DFT results

Calculations on Na2SrGeSb2(PO4)6 in C2/c, monoclinic with DFT (r2SCAN) yield a formation energy per atom of -2.27 eV/atom.